Simulation summary

compound & case & theory & remark & result \\
\hline
amorphous InGaZnO_x (In/Ga/Zn molar ratio 1/3/6) & O atom (neighbours Ga at 1.80 Å (which has 4 O), Ga at 1.85 Å (4 O), Zn at 2.06 Å (4 O); 3.22 Å from the defect) at an O vacancy (charge +2; the missing O was bonded to 2 Ga and 1 Zn; nearest metals Ga at 1.8 Å, Zn at 2.0 Å, Ga at 2.7 Å, Zn at 3.0 Å and Zn at 3.5 Å), spectrum broadened by 1 eV, photon energies calibrated using the experimental ZnO peak & LAK with a full core hole on r2SCAN geometries & not checked against measurements; a learned potential made the glass; includes a lasting rearrangement of the glass & height of the only peak in the O K-edge absorption cross-section 1.08 Mb \\
CHCHCCHCHC adsorbed on Ru(10-11) & - & rev-vdW-DF2 & - & q_ads (Bader) -1.31 e; ΔWF on adsorption, 0.93 nm² per adsorbate -0.71 eV; highest harmonic wavenumber of the adsorbate 3034 cm^-1 \\
polar orthorhombic (Pca21) HfO2 with Sc on 6.25% of the cation sites, compensating vacancies on 1.56% of the O sites and uncompensated vacancies on 1.56% of the O sites & stress-free, one quasi-random Hf30Sc2O62 cell, lowest unconstrained path found for polarization reversal in 32 formula units & HSE06 on r2SCAN+rVV10 geometries & - & theoretical bandgap (at the transition state) 2.46 eV \\
dried amorphous SiO₂ substrate with exposed, strained silicon sites and 1.4 × 10¹⁴ free OH groups per cm² & surface O atom (bonded to Si, and to C of the adsorbate; 0.2 Å below the adsorbate-free surface's top heavy atom) beside reacted MeCHO (inserted into a surface Si-O bond), coverage 0.69 × 10¹⁴ cm⁻² & r2SCAN on r2SCAN+rVV10 geometries & one small patch, and a learned potential made the glass; the surface is metastable, as it has a lower form; other products may be lower & O Bader charge (ground state) -1.38 e; Bader charge on O in the core-hole state, including the charge of the hole -0.77 e \\